DFT results

YScAlN3 (P3m1) | DFT (PBE) | lowest optical phonon at the zone centre (negative if imaginary) 139.3 cm⁻¹ | mean electronic relative permittivity 9.280
pyrochlore Y2Mn2O7, -1.5% uniaxial strain along [001] | PET-OMat-S+D3(BJ) (machine-learned potential) | energy relative to the unstrained cell 2.137 meV/atom | uniaxial stress, positive in tension -4.033 GPa
VS2, 2D form, on the lattice of WS2 | MS2 | electron affinity 5.8 eV
InCuSn2 (P-6m2) | PET-OMat-S (machine-learned potential) | volume 24 Å³/atom
NbReS2Se2 (R3m), +3% biaxial strain in the (0001) plane, other dimensions held | revTPSS | theoretical band gap 0.0 eV
Ba2ZrPbO6 (I4/m) | LDA (VWN) | mean electron mass 0.37 m_e
La2BiAl3O9 (P-3m1) | WC | theoretical smallest direct gap 2.918 eV
TiSi (Cmmm) | PET-OMAD-S (machine-learned potential) | volume 14 Å³/atom